Task: estimate the DFT-r2SCAN result for SrSi(AsO$_4$)$_2$ (C2/m, No. 12).
Answer: ΔH$_f$ -2.13 eV/atom

Task: estimate the DFT-r2SCAN result for Li4TaN3 (Ibca) (at 600 K).
Answer: 100 × F$_{cubic}$/F$_{harmonic}$ at classical thermal displacements 24, four-phonon share of heat-carrying phonon scattering in per cent 10 and Wigner coherence term as a percentage of total κ$_L$ 24

Task: estimate the r²SCAN+rVV10 result for AlTeS$_3$ (P2$_1$/c, No. 14).
Answer: specific heat at constant volume at 298 K 0.438 J/(g K)

Q: What does DFT-r2SCAN give for SrBi$_2$O$_6$ (P6$_3$/mcm, No. 193) (at 600 K)?
A: The lattice thermal conductivity (κ$_l$) along [100] is 3.4 W/m·K, the lattice thermal conductivity along the b axis is 3.4 W/m·K and the lattice thermal conductivity along the c axis is 1.7 W/m·K.

Q: What does DFT-r2SCAN give for foordite (SnNb$_2$O$_6$)?
A: The percent a-axis strain at 1% volumetric strain is 0.37, the axial strain ε$_b$ (%) at a volume strain of 1% is 0.21 and the percent c-axis strain at 1% volumetric strain is 0.43.

Q: What does r²SCAN + SOC give for electrons in antiperovskite Sc3AlC (Pm-3m) (remark: The undoped crystal's own electrons and holes change the coefficient by 10 μV/K or more up to 10²⁰ per cm³ at 300 K, up to 10²¹ at 600 K and up to 10²¹ at 900 K, and the second set's often at heavier doping and lower temperature too. Those values hang on the overlap, and on giving electrons and holes the same relaxation time. r2SCAN can close a real gap. HSE06 gives these bands no gap)?
A: The (PF/τ)_max (300 K) is 4.0 ×10¹⁰ W/(m K² s), the (PF/τ)_max (600 K) is 14 ×10¹⁰ W/(m K² s) and the (PF/τ)_max (900 K) is 22 ×10¹⁰ W/(m K² s).

Q: What does DFT-r2SCAN give for bcc Fe (Im-3m) (at 300 K) (remark: metallic, and in good metals electrons carry most of the heat; the lattice part leaves out scattering by electrons, so may be too high)?
A: The κ$_e$ at 300 K (Wiedemann–Franz, PBEsol) is 120 W/m·K, the phonon thermal conductivity (κ$_{ph}$) is 120 W/m·K, the lattice thermal conductivity without isotope scattering is 130 W/m·K, the κ$_{lat}$ (grain size 100 nm) is 70 W/m·K, the lattice thermal diffusivity (D$_{lat}$) is 36 mm²/s, the C$_V$ per unit volume is 3.21 MJ/(m³ K) and the heat-capacity-weighted phonon–phonon linewidth in per cent of frequency is 0.27.
In experiments on Fe (Im-3m), the thermal conductivity is 80.4 W/(m K) (bcc, 296 K).

Task: estimate the r²SCAN+U result for La2ZnMnO6 (P21/c).
Answer: La RMS displacement per axis at 298 K 0.073 Å, Zn RMS displacement per axis at 298 K 0.070 Å, Mn RMS displacement per axis at 298 K 0.056 Å and O RMS displacement per axis at 298 K 0.085 Å

Task: estimate the DFT-r2SCAN result for dolomite CaMg(CO3)2 (R-3).
Answer: average on-site force constant of Ca 122 N/m, average on-site force constant of Mg 161 N/m, average on-site force constant of C 919 N/m and average on-site force constant of O 406 N/m

Task: estimate the DFT-r2SCAN result for monoclinic Rb$_2$KScF$_6$.
Answer: phonon free energy F$_{ph}$(50 K) 36 meV per atom, phonon free energy F$_{ph}$(100 K) 31 meV per atom, phonon free energy F$_{ph}$(200 K) 11 meV per atom, phonon free energy F$_{ph}$(298 K) -20 meV per atom, phonon free energy F$_{ph}$(600 K) -155 meV per atom and phonon free energy F$_{ph}$(1000 K) -392 meV per atom

Task: estimate the r²SCAN + SOC result for conduction-band electrons in NaNbO$_2$ (P6$_3$/mmc, No. 194).
Answer: S at carrier concentration 1e+18 cm⁻³ and T = 900 K -831 μV/K, S at carrier concentration 1e+19 cm⁻³ and T = 900 K -633 μV/K, S at carrier concentration 1e+20 cm⁻³ and T = 900 K -436 μV/K and S at carrier concentration 1e+21 cm⁻³ and T = 900 K -246 μV/K

Q: What does DFT-r2SCAN give for Ag6GeF12 (R-3) (remark: without LO-TO splitting)?
A: The highest phonon wavenumber at q = 0 (without LO–TO splitting) is 597 1/cm.